{"formula": "potassium strontium calcium phosphide (K5SrCaP3)", "sg": "I-4m2", "xc": "PBEsol+D3(BJ)", "remark": "doubtful: it includes the strain energy of another functional's geometry", "energy of mixing from K5Ca2P3 and K5Sr2P3 in the I4/mmm structure [meV/atom]": 6.111}